According to optB88-vdW//rev-vdW-DF2, the reaction CHC(O)CHC(C)O* → CC(O)CHC(C)O* + H* on Rh(211) (remark: the same calculation in rev-vdW-DF2 missed its lab check) has a forward barrier E_a,fwd, referenced to the adsorbed reactant of 0.62 eV.
At the optB88-vdW//rev-vdW-DF2 level, the reaction Ru(Me-amd)2(CO)2* → Ru(Me-amd)2(CO)* + CO* on Ru(0001) precovered with 12.6 Si per nm² (1.59 nm² cell, Me-amd: N,N'-dimethylacetamidinate) (remark: the same calculation in rev-vdW-DF2 missed its lab check on clean surfaces' barriers; the surface itself rearranges; an adsorbed state may be short-lived; the layer has a lower arrangement that the search missed; the layer rearranges into a lower form than its reference; the search may have missed a lower arrangement of the layer; DFT didn't follow the whole path) shows a forward barrier E_a,fwd, referenced to the adsorbed reactant of 0.55 eV.
At the rev-vdW-DF2 level, CH2C(O)CHCCH(ads) → CH2C(O)CHC(ads) + CH(ads) on Mo(110) (remark: this method missed its lab check) shows a forward barrier E_a,fwd, referenced to the adsorbed reactant of 0.91 eV.